formula & space group & system & theory & remark & S at carrier concentration 1e+18 cm⁻³ and T = 900 K [μV K⁻¹] & S at carrier concentration 1e+19 cm⁻³ and T = 900 K [μV K⁻¹] & S at carrier concentration 1e+20 cm⁻³ and T = 900 K [μV K⁻¹] & S at carrier concentration 1e+21 cm⁻³ and T = 900 K [μV K⁻¹] \\
\hline
Pb$_3$Ga$_3$Ge$_2$SbO$_{14}$ & P321 & holes & HSE06 with spin–orbit coupling & - & 735 & 537 & 339 & 146 \\
RbYTe$_2$ & P6$_3$/mmc & n-type conduction & r²SCAN with spin–orbit coupling & - & -681 & -484 & -289 & -120 \\
LaSb5O12 & R-3m & holes & r²SCAN with spin–orbit coupling & - & 813 & 614 & 416 & 218 \\
AgScHfS4 & Imma & electrons & r²SCAN with spin–orbit coupling & The undoped crystal's own electrons and holes change the coefficient by 10 μV/K or more up to 10¹⁸ per cm³ at 900 K, and the second set's often at heavier doping and lower temperature too. Those values hang on the gap, and on giving electrons and holes the same relaxation time. r2SCAN usually makes a gap too narrow. HSE06 gives these bands a gap of 1.55 eV & -576 & -432 & -253 & -117 \\
orthorhombic lithium magnesium nitride & - & holes & r²SCAN with spin–orbit coupling & - & 853 & 655 & 457 & 264 \\
iridium trifluoride (IrF$_3$) & R$\bar{3}$c & holes & HSE06 with spin–orbit coupling & - & 839 & 641 & 443 & 246 \\
yttrium fluoride (YF$_3$) & P6$_3$/m & holes & r²SCAN with spin–orbit coupling & - & 884 & 686 & 488 & 294 \\
SrPd$_3$O$_4$ & Pm$\bar{3}$n & holes & r²SCAN with spin–orbit coupling & The undoped crystal's own electrons and holes change the coefficient by 10 μV/K or more up to 10²⁰ per cm³ at 300 K, up to 10²¹ at 600 K and up to 10²¹ at 900 K, and the second set's often at heavier doping and lower temperature too. Those values, of which some even have their sign reversed, hang on the overlap, and on giving electrons and holes the same relaxation time. r2SCAN can close a real gap & 23 & 24 & 31 & 81 \\